Computed values

According to DFT-HSE06, the hafnium–vacancy complex (Hf$_{Ga}$–V$_{Ga}$) in β-Ga$_{2}$O$_{3}$ (on the Ga site with 4 O neighbours at a mean 1.84 Å and the Ga site with 4 O neighbours at a mean 1.84 Å, net spin 1 μB at charge -1 and 0 μB at charge -2, in a metastable form at charge -1) (remark: it has rearranged away from the named sites; one charge is never the lowest (negative U); the carrier changes its orbital on the way; such barriers missed their lab check, and real ones can be far lower) has a classical activation energy for electron capture at charge -1, from the CC diagram of 0.34 eV and an electron capture barrier from Marcus theory (initial charge state -1) of 0.47 eV.